Crystal	Space group	Theory	Remark	Formation energy from the elements [eV atom⁻¹]
GeH₃BrClF	Pnma, no. 62	r2SCAN+D3(BJ)	-	-0.47
Sn₃AgNi₄Ca₂	P4̄m2, no. 115	r2SCAN+rVV10	-	-0.30
Pt5AgSe	P4/mmm	r2SCAN	-	0.04
Al₅CoAg₄	P4/mmm, no. 123	r2SCAN	-	-0.11
MgZr3N4	Pm-3m	PET-OMat-S (machine-learned potential)	-	-1.66
Au₃PdRbC₆N₆	P312, no. 149	vdW-DF2	doubtful: it includes the strain energy of another functional's geometry	0.10
ordered Ba₀.₅Sr₀.₅RhO₃	P3m1, no. 156	rev-vdW-DF2	doubtful: it includes the strain energy of another functional's geometry	-1.85
HfAl₂BaO₆	R3̄, no. 148	HSE06	-	-3.27